Calculated properties

antifluorite potassium hexachlorostannate, +1% biaxial strain parallel to (001) | PBEsol | computed band gap: 2.34 eV
Hf$_{2}$CN$_{4}$ [No. 164], +3% biaxial strain parallel to (0001) | SCAN+rVV10 | computed band gap: 2.71 eV
Sc$_{4}$CoCu$_{2}$Ga [No. 166], +2.4% biaxial strain parallel to (10-10) | r2SCAN | computed band gap: 0.00 eV
KCdN$_{3}$O$_{6}$ [No. 146] | vdW-DF-cx | computed band gap: 2.12 eV
C$_{2}$H$_{4}$O$_{2}$SSe [No. 7], pressurized to 6 GPa | rev-vdW-DF2 | computed band gap: 2.65 eV
B27-titanium monoboride, +4.5% uniaxial deformation along [100], cell otherwise fixed | AM05 | computed band gap: 0.00 eV; vs observed: unstrained TiB (Pnma): band gap = 0 eV (a metal, no gap)
FeMnO$_{3}$ [No. 11] | PBEsol | computed band gap: 0.00 eV
Te$_{3}$Se$_{4}$ [No. 12], pressurized to 6 GPa | vdW-DF3-opt2 | computed band gap: 0.00 eV
Mg$_{3}$Lu$_{4}$Al [No. 123], with the lattice vectors of Mg$_{3}$Sc$_{4}$Al | r2SCAN | computed band gap: 0.00 eV
In2Al3AsSb4 [R3m] | LDA | computed band gap: 0.00 eV
Ti$_{2}$Ni [No. 140] | PBEsol | computed band gap: 0.00 eV
MgSc$_{2}$HfO$_{6}$ [No. 148] | r2SCAN0 | computed band gap: 7.62 eV